Calculated properties

Mg2Cd3Se2Te3 (space group Imm2), (100) surface, 8.9 Å film by DFT (PBEsol) (remark: doubtful: the cells may differ in a second way, such as a distortion that only some of them made, so their differences needn't come from the stated change) -> theoretical smallest direct gap 1.582 eV
CaHgBr2(11-20) surface (space group R-3m, rhombohedral), 6.2 Å thick film by r2SCAN meta-GGA -> theoretical smallest direct gap 3.635 eV
CdHgZn2Te4 (space group Cm), (010) surface, 8.8 Å film by HSE12 -> theoretical smallest direct gap 2.491 eV
BeHgS2 (space group R3m), (11-20) surface, 3.7 Å film by r2SCAN+D4 -> theoretical smallest direct gap 2.780 eV
K2MoO2S2 (space group C2/c), (001) surface, 12.3 Å film by r2SCAN meta-GGA -> theoretical smallest direct gap 2.612 eV
CaSnF6(0 0 1) surface (space group Fm-3m, cubic), 12.7 Å thick film by HSE06 hybrid DFT -> theoretical smallest direct gap 7.366 eV
Rb3Li2I5 (space group Immm), (010) surface, 6.1 Å film by HISS -> theoretical smallest direct gap 4.839 eV
SrScAgSSe2(1 1 0) surface (space group Cmcm, orthorhombic), 7.7 Å thick film by HSE06 hybrid DFT -> theoretical smallest direct gap 2.720 eV
Cu2SnCl6 (space group R-3, rhombohedral) by HSEsol -> theoretical smallest direct gap 2.265 eV
Li2O(0 0 1) surface (space group P42/mnm, tetragonal), 9.2 Å thick film by DFT (PBEsol) -> theoretical smallest direct gap 3.168 eV
MgPSe3 (space group R-3, rhombohedral), two-dimensional (2D) nanosheet, 2-layer by HSE06+D3 -> theoretical smallest direct gap 3.080 eV, hole mass (harmonic mean over directions) 0.535 m_e
WMoSeTe3 (space group Pmn21, orthorhombic), two-dimensional (2D) nanosheet, 1L by HSEsol -> theoretical smallest direct gap 1.538 eV
Pb5Se4Te (space group I4/mmm), (100) surface, 8.7 Å film by HSE06 hybrid DFT -> theoretical smallest direct gap 1.495 eV
SnH2F2 (space group P21, monoclinic), two-dimensional (2D) nanosheet, 1L by rVV10 -> theoretical smallest direct gap 4.676 eV
SrMg2P2 (space group P-3m1, trigonal) by DFT (PBEsol) -> theoretical smallest direct gap 2.179 eV
Sc2InN3 (space group Cmcm, orthorhombic) by HSE06 hybrid DFT -> theoretical smallest direct gap 2.045 eV